crystal	symmetry	case	theory	remark	result
Tl2PtAs4Se8	P-1	(011) surface	r2SCAN+rVV10	-	surface energy γ 0.20 J m-2
HfTiN2	R-3m	-	r2SCAN, harmonic	-	maximum phonon energy ħω_max (r²SCAN) 562 1/cm; r2SCAN minimum phonon frequency ω_min over cell-doubling modes (< 0 if imaginary) 93 1/cm; upper edge divided by lower edge of the lowest-frequency gap in the r2SCAN phonon spectrum (set to 1 without a gap) 1.7; harmonic vibrational heat capacity per unit volume at 298 K calculated with r2SCAN 3.01 MJ/(m³·K)
Mg₄NiO₅	R3̄m, rhombohedral	temperature: 300	Boltzmann equation in r2SCAN+U	without scattering by spins	average lattice thermal conductivity at 300 K (r2SCAN+U) 24.1 W/(m·K); κ_lat along the lowest-conductivity axis (T = 300 K, BTE, r²SCAN+U) 15.61 W/(m·K); ratio of κ_ph along the most conductive direction to that along the least conductive (300 K, Boltzmann equation, r²SCAN+U) 1.82
Sc2Ti2N3	C2/m	-	r2SCAN, from the optical spectrum	-	conduction-electron plasma energy 2.65 eV
CuFe₄AlS₈	P4̄, tetragonal	-	r2SCAN+DMFT at 600 K with no U on the anions and a fixed double counting	-	visible light transmittance of a 10 nm metal film (DMFT) 51 %; E_g from paramagnetic DMFT optics 0.0 eV; DMFT optical spectral weight below 0.5 eV relative to band theory 89 %; absorption coefficient at a wavelength of 5000 nm from dynamical mean-field theory 20.9 per μm; DMFT reflectance at 5000 nm 79 %; share of incident solar energy absorbed by a flat surface in DMFT 55 %
MgZrN₂	I4₁/amd, tetragonal	(105) face	DFT (r2SCAN)	-	surface energy γ 1.62 J m-2
Ni₄Be₈Ge	I4/m, tetragonal	-	DFT (r2SCAN)	-	shear modulus of elasticity 101 GPa; tensile modulus 252 GPa
AgMg₂ScS₄	I4/mmm, tetragonal	-	hybrid DFT (HSE06)	-	calculated E_g 0.99 eV